DFT results

Nb₄Ru₄Ir₅ (I4/m, tetragonal) by r2SCAN meta-GGA → ρλ along the worst axis 22.1 ×10⁻¹⁶ Ω m²